When *N₂H₄ → *NH₂NH + *H on Mo(321) predosed with fluorine to 10.8 atoms nm⁻² (in-plane cell area 1.11 nm²) is calculated with harmonic transition-state theory on r²SCAN+rVV10//rev-vdW-DF2 (remark: the same calculation in rev-vdW-DF2 missed its lab check on clean surfaces' barriers; any barrier to entering the layer is left out), the log10 of the reaction probability per collision from the gas (300 °C, if the layer doesn't block it) is 0.0.

When the reaction RuCp2* → Ru(cyclo[CCHCHCHCH])(Cp)* + H* on Ru(0001) precovered with 3.8 CO per nm² (in-plane cell area 1.59 nm²) is calculated with harmonic transition-state theory on RPBE//rev-vdW-DF2 (remark: any barrier to entering the layer is left out; may be too fast, as any rise to the separated fragments isn't counted), the log10 of the reaction probability per collision from the gas (300 °C, if the layer doesn't block it) is -8.8.

We ran harmonic transition-state theory on optB88-vdW//rev-vdW-DF2 on the reaction (CH3)3CNH2* → CH3C(CH2)(CH3)NH2* + H* on Rh(111) precovered with 1.3 hfac per nm² (1.57 nm² cell, hfac: hexafluoroacetylacetonate) (remark: the same calculation in rev-vdW-DF2 missed its lab check on clean surfaces' barriers; any barrier to entering the layer is left out; may be too fast, as any rise to the separated fragments isn't counted) and found that its log10 of the reaction probability per collision from the gas (300 °C, if the layer doesn't block it) is 0.0.

We ran harmonic transition-state theory on r²SCAN+rVV10//rev-vdW-DF2 on the reaction CH₃CH(CH₃)OH* → CH₃CH(CH₂)OH* + H* on Ir(111) precovered with 1.9 hfac per nm² (1.61 nm² cell, hfac: hexafluoroacetylacetonate) (remark: the same calculation in rev-vdW-DF2 missed its lab check on clean surfaces' barriers; any barrier to entering the layer is left out; may be too fast, as any rise to the separated fragments isn't counted) and found that its log10 of the reaction probability per collision from the gas (300 °C, if the layer doesn't block it) is 0.0.